First-principles data

formula & system & functional & mean polar displacement of the anions from their fluorite sites [angstrom] \\
\hline
polar orthorhombic (Pca21) Hf0.75Zr0.25O2 with Sr on 3.12% of the cation sites and compensating vacancies on 1.56% of the O sites & stress-free, one quasi-random Hf23Zr8SrO63 cell & r2SCAN+rVV10 & 0.282 \\
polar orthorhombic (Pca21) HfO2 with Be on 3.12% of the cation sites and compensating vacancies on 1.56% of the O sites & (111) film at +2% biaxial strain, one quasi-random Hf31BeO63 cell & r2SCAN+rVV10 & 0.231 \\